Calculated properties

Interstitial Pd in cubic Y2O3 [Ia-3] was studied in DFT-r2SCAN (remark: this charge state isn't settled), where its Bader charge on Pd for defect charge state q = +2 equals 0.70 e.

Within DFT-r2SCAN, a palladium dopant on a gallium site in α-gallium sesquioxide [R-3c] (remark: this charge state isn't settled) is found to have a Bader charge on Pd for defect charge state q = +2 of 1.59 e.

Within r2SCAN+rVV10, a palladium dopant on a germanium site in rhombohedral germanium(II) telluride (remark: this charge state isn't settled) is found to have a Bader charge on Pd for defect charge state q = 0 of 0.02 e, a Bader charge on Pd for defect charge state q = -1 of -0.06 e and a Bader charge on Pd for defect charge state q = -2 of -0.16 e.

Within DFT-r2SCAN, interstitial Pd in 4H-SiC [P63mc] is found to have a Bader charge on Pd for defect charge state q = +2 of -0.54 e, a Bader charge on Pd for defect charge state q = +1 of -0.57 e and a Bader charge on Pd for defect charge state q = 0 of -0.70 e.

Within DFT-HSE06, Pd_Mo defect in a free-standing 2H-MoSe2 monolayer (remark: such sites, shapes and spins missed their lab check) is found to have a Bader charge of the Pd atom in charge state -1 of 0.10 e, a shortest Pd–Se bond length, charge state -2 of 2.42 Å and a Bader charge of the Pd atom in charge state -2 of 0.10 e.

A palladium interstitial defect in B-ditantalum pentoxide [C2/c] was studied in DFT-r2SCAN (remark: this charge state isn't settled), where its Bader charge on Pd for defect charge state q = +2 equals 1.02 e.

Pd on C's site in C [Fd-3m] was studied in DFT-r2SCAN (remark: this charge state isn't settled), where its Bader charge on Pd for defect charge state q = 0 equals 0.49 e and its Bader charge on Pd for defect charge state q = -1 equals 0.36 e.

Within DFT-r2SCAN, a palladium interstitial defect in baddeleyite-type hafnium(IV) oxide is found to have a Bader charge on Pd for defect charge state q = +2 of 0.77 e, a Bader charge on Pd for defect charge state q = +1 of 0.45 e, a Bader charge on Pd for defect charge state q = 0 of 0.04 e and a Bader charge on Pd for defect charge state q = -2 of -0.68 e.